GFN1-xTB (tight binding) run on C5 Si4 Sn1 in P3m1, trigonal finished: calculated VBM–CBM gap = 2.03 eV
HSEsol run on Al2 O6 Pb1 Zr1 in P4/mmm, tetragonal finished: calculated VBM–CBM gap = 2.82 eV
SCAN run on AgIn5S8 in F-43m finished: calculated VBM–CBM gap = 0.43 eV; vs lab value: AgIn5S8 (Fd-3m): band gap = 1.8 eV (300 K)
GFN1-xTB (tight binding) run on Ge3C in P3m1, at 8 GPa finished: calculated VBM–CBM gap = 0.00 eV
HSE06@PBE run on Cl6 Cs1 Rb1 S1 in P42/mmc, tetragonal finished: calculated VBM–CBM gap = 3.01 eV
SCAN run on Ba2 O9 Pb1 Sn3 in P4/mmm, tetragonal, uniaxial [100] strain of +3%, laterally clamped finished: calculated VBM–CBM gap = 1.27 eV
HSE06@PBE run on defect chalcopyrite CdGa2Te4 in I-4 finished: calculated VBM–CBM gap = 1.66 eV
LDA run on Co1 Ni3 in R-3m, rhombohedral, +1.5% isotropic strain within the (0001) plane finished: calculated VBM–CBM gap = 0.00 eV